At the r2SCAN+U+rVV10 level, Br6CeMn (P-31m, No. 162) shows an other spins edge below the valence band top of 0.21 eV and an other spins edge above the conduction band bottom of 0.04 eV.